compound & symmetry & case & method & remark & Q (V_Si mechanism, equilibrium, Ti-rich, from the most stable site) [eV] & Si-rich equilibrium activation enthalpy of diffusion via V_Si, with its most stable site as the zero of energy [eV] \\
\hline
titanium disilicide & Cmcm & solute Ga atoms, rich limits set by the pure elements or spontaneous vacancies, ignoring other compounds & DFT-r2SCAN & this method missed its lab check & 0.94 & 1.65 \\